First-principles data

crystal, system, method, remark, result
clean (100) surface of TiN, "reaction [C4H9S]* + InMe3 → Me* + [C4H9S]InMe2 (InMe3 = trimethylindium) at a full inhibitor layer of butanethiol (bound by BuSH → C4H9S* + ½ H2; 5.6 per nm²), less one molecule per cell,, cell footprint 1.78 nm², gas pressure set to 10 Pa", transition-state theory on optB88-vdW//r²SCAN+rVV10, "not checked against measurements; from a constrained structure, not a true saddle; in the adsorbed product the ligand only bridges to the surface; its electronic state is in doubt; the products lie above the transition state; the reference layer relaxed to a lower form; the separated products may be too high; the top may be a constrained point on the way into the layer; with estimated vibrations", "log10 of the site-normalised net rate (s⁻¹) at 150 °C, parallel reactions not considered -10.4; log10 of the site-normalised net rate (s⁻¹) at 250 °C, parallel reactions not considered -7.3; log10 of the site-normalised net rate (s⁻¹) at 350 °C, parallel reactions not considered -5.3"
bare Cu(111), "(cyclopentadienyl)trimethoxohafnium adsorbed on a full inhibitor layer of aniline (bound by aniline → C6H6N* + ½ H2; 5.4 per nm²), less one molecule per cell,, 1.48 nm² cell", transition-state theory on r²SCAN+rVV10, not checked against measurements; with estimated vibrations, log10 of the molecular desorption rate constant in s⁻¹ at 150 °C 12.2
clean Ru(0001), "reaction CH3S* + H2O → MeSH + OH* at a full inhibitor layer of methanethiol (bound by MeSH → CH3S* + ½ H2; 6.3 per nm²), cell footprint 1.57 nm², gas pressure set to 10 Pa", transition-state theory on r²SCAN+rVV10, this method missed its lab check on layers' densities and losses, Arrhenius activation energy for product desorption into the gas phase at 250 °C 1.10 eV; log10 of the prefactor of desorption of the gaseous product in s⁻¹ at 250 °C 17.4; log10(k_des/s⁻¹) of the gaseous product at 250 °C 6.7
"chlorinated monoclinic HfO2(-111), with 2.3 terminal Cl and 6.9 bridging Cl per nm²", "reaction Cl* + HfCp(NMe2)3 → NMe2* + Hf(C5H5)Cl(NMe2)2 (HfCp(NMe2)3 = (cyclopentadienyl)tris(dimethylamido)hafnium), 1.31 nm² cell, gas at 10 Pa", transition-state theory on rev-vdW-DF2//r²SCAN+rVV10, this method missed its lab check on sticking probabilities; includes the strain of a crowded layer, "Arrhenius parameter E_a for the rate constant from the adsorbed state at 250 °C 1.89 eV; log10 of the rate constant from the adsorbed state in s⁻¹ at 250 °C -7.3; decadic logarithm of the reverse reaction rate constant, k in s⁻¹, at 250 °C -6.1; base-10 logarithm of the reactive sticking coefficient, 250 °C -20.9"
hydroxylated m-ZrO2(-111) slab carrying 4.5 bridging OH per nm², "reaction [C4H9S]* + Zr(NMe2)4 → NMe2* + [C4H9S]Zr(NMe2)3 (Zr(NMe2)4 = tetrakis(dimethylamido)zirconium) at a full inhibitor layer of butanethiol (bound by BuSH + OH* → C4H9S* + H2O; 3.0 per nm²), cell footprint 1.33 nm², gas pressure set to 10 Pa", transition-state theory on ωB97M-V//r²SCAN+rVV10, "not checked against measurements; no saddle was found; the adsorbed product is only the whole precursor, with a bridging ligand; the products lie above the transition state; with estimated vibrations", "log10 of the site-normalised net rate (s⁻¹) at 150 °C, parallel reactions not considered -5.9; log10 of the site-normalised net rate (s⁻¹) at 250 °C, parallel reactions not considered -4.1; log10 of the site-normalised net rate (s⁻¹) at 350 °C, parallel reactions not considered -2.8"
"methyl-terminated amorphous SiO2 with residual OH (2.8 Si-CH3 and 1.4 OH per nm²), a model of SiOCH", "reaction O-H* + Ni(dmap)2 → O-Ni(dmap)* + Hdmap (Ni(dmap)2 = bis(1-dimethylamino-2-propoxo)nickel) at a full inhibitor layer of (dimethylamino)trimethylsilane (bound by SiMe3(NMe2) + H* → SiC3H9* + C2H7N; 0.7 per nm²), cell footprint 1.45 nm², gas pressure set to 10 Pa", transition-state theory on rev-vdW-DF2//r²SCAN+rVV10, not checked against measurements; an unconfirmed saddle; one patch of a glass that a learned potential made; the slab may have a lower form; with estimated vibrations, "Arrhenius parameter E_a for the rate constant from the adsorbed state at 250 °C 1.16 eV; log10 of the rate constant from the adsorbed state in s⁻¹ at 250 °C 3.1; decadic logarithm of the reverse reaction rate constant, k in s⁻¹, at 250 °C 10.3; base-10 logarithm of the reactive sticking coefficient, 250 °C -9.9"
bare W(110), "reaction SiH3(NSi2H6) → SiH3* + NSi2H6* at a full inhibitor layer of aniline (bound by aniline → C6H6N* + ½ H2; 2.7 per nm²), 1.48 nm² cell", r²SCAN+rVV10, not checked against measurements; an unconfirmed saddle; other bonds change too; the true top may be higher, "ΔE‡ relative to the separated reactants -1.29 eV; shift of the transition-state energy by the inhibitor, inhibited less uninhibited surface, each at its best site 5.05 eV"
bare Co(0001), "bis(ethylcyclopentadienyl)ruthenium adsorbed on a full inhibitor layer of butylphosphonic acid (bound by BuPO3H2 → PC4H10O3* + ½ H2; 5.4 per nm²), less one molecule per cell,, 1.47 nm² cell", transition-state theory on r²SCAN+rVV10, not checked against measurements; with estimated vibrations, log10 of the molecular desorption rate constant in s⁻¹ at 150 °C 12.4
clean Mo(110), "Mo(CO)6 adsorbed on a full inhibitor layer of iodoethane (bound by EtI → C2H5* + I*; 2.6 per nm²), 1.54 nm² supercell", r²SCAN+rVV10, "it binds more strongly between the inhibitors; the inhibitors move aside, over an unknown barrier", minimum O(molecule)–Mo(surface) distance 2.21 angstrom; net Bader charge of the adsorbed molecule -0.25 e
clean (110) surface of NiAl, "reaction Hf(NMe2)4 → Hf(NMe2)3* + NMe2* (Hf(NMe2)4 = tetrakis(dimethylamido)hafnium) at a full inhibitor layer of butanethiol (bound by BuSH → C4H9S* + ½ H2; 6.5 per nm²), less one molecule per cell,, 0.92 nm² supercell", optB88-vdW//r²SCAN+rVV10, "not checked against measurements; a product has no bond to the surface, and might desorb; a surface atom is drawn up, over an unknown barrier; includes a rearrangement of the surface; the inhibitors move aside, over an unknown barrier; the reference layer relaxed to a lower form", E(adsorbed products) − E(separated reactants) 0.78 eV
bare Si0.5Ge0.5(100) slab whose surface dimers are buckled with p(2×2) periodicity, "reaction SiCl4 → SiCl3* + Cl*, cell footprint 1.22 nm², gas pressure set to 10 Pa", transition-state theory on HSE06-D3(BJ)//r²SCAN+rVV10, r2SCAN+rVV10 missed its lab check on sticking probabilities; a lower path may exist; one random arrangement of the alloy; the saddle covers only part of the step, Arrhenius parameter E_a for the rate constant from the adsorbed state at 250 °C 0.43 eV
amorphous MoO3 with 4.1 × 10¹⁴ OH/cm² (model of Mo native oxide), "reaction Hf(MeCp)2Me2 → Hf(MeCp)2Me* + Me* (Hf(MeCp)2Me2 = dimethylbis(methylcyclopentadienyl)hafnium), cell footprint 1.46 nm², gas pressure set to 10 Pa", transition-state theory on optB88-vdW//r²SCAN+rVV10, "r2SCAN+rVV10 missed its lab check on sticking probabilities; an upper limit; from a constrained structure, not a true saddle; one patch of a glass that a learned potential made; with estimated vibrations", log10 of the rate constant from the adsorbed state in s⁻¹ at 250 °C 3.4